Simulation summary

WMoS2Se2 (Cm), sheet, 3 layers by PBE+D3(BJ) (remark: doubtful) => electron effective mass 0.79 m_0
B19 PtTi(100) surface, 13.7 Å thick layer by PET-OMAD-S (machine-learned potential) => surface energy σ 2.0 J/m^2
SnSi2Ge3 (P3m1) by LDA (remark: doubtful) => DOS within ~0.2 eV of EF 0.042 states/eV per atom
ordered CdS0.5Se0.5 (P-4m2, no. 115), I atom occupying a S lattice site, +3% biaxial strain in the (001) plane, 1/8 doping by PBE+D3(BJ) (remark: doubtful: it includes the strain energy of another functional's geometry) => substitution energy E_sub 0.6 eV
ordered Zr0.5Ti0.5Si, (100)-cut slab, about 7 Å thick, orientation given in the ordered crystal's axes, with tantalum in place of the outermost titanium by PBE => workfunction 3.9 eV
Ta3NbO10 (Amm2) by PBE => unit-cell edge length a 7.195 angstrom, b 7.211 angstrom, c-axis length 9.531 angstrom, calculated density 5.344 g/cm3, average nearest-neighbour interatomic distance 1.876 angstrom, Ta–neighbour distance averaged over the 5 closest atoms 1.937 angstrom
ordered Sn0.0625Si0.4375Ge0.5 (I-4m2, no. 119), neutral Ge-on-Si antisite defect (site 1 of 2), 32-atom simulation cell by PBE => calculated widest band gap in the vicinity of the Fermi level 0.339 eV, calculated energy separation between the highest filled and lowest empty states 0.339 eV
InN4Sc2Y (R3m, no. 160), Mg atom occupying a Sc lattice site (site 1 of 2), 12.5% Mg doping, -2.4% biaxial strain in the (0001) plane by PBE => calculated widest band gap in the vicinity of the Fermi level 0.699 eV, calculated energy separation between the highest filled and lowest empty states 0.000 eV